Task: estimate the DFT (LDA) result for Ca2AuInO4 (space group P4/mmm, #123).
Answer: electronic density of states near the Fermi level (within about 0.2 eV) 0.153 states/eV per atom